compound & system & method & remark & infrared intensity I⊥ (per cell, field perpendicular to the surface plane) [km/mol] \\
\hline
amorphous SiO₂ surface carrying 4.1 × 10¹⁴ OH/cm² & band of the N-C stretch of CH3 bonded to N (mixed with the C-C stretch of CH3 bonded to C; one mode per cell) at the reacting site after the step (O)2Hf(NEtMe)2* + H2O → (O)2Hf(NEtMe)(OH)* + HNEtMe (earlier: Hf(NEtMe)4 binds at O-H and loses NEtMe as HNEtMe, then the grafted group loses NEtMe as HNEtMe to another O-H), lateral cell size 1.5 nm² & rev-vdW-DF2 & not checked against measurements; one small patch, and a learned potential made the glass; the product may have lower forms & 1.2 \\
Si(001)-2×1 with all other surface sites capped by H & band of the umbrella of SiH3 bonded to Si (one mode per cell) at the reacting site after the step Si2H6(g) → Si2H5* + H* (at the two atoms of one dimer (bare Si and bare Si)), lateral cell size 2.4 nm² & r2SCAN+rVV10 & not checked against measurements; the product may have lower forms & 7.0 \\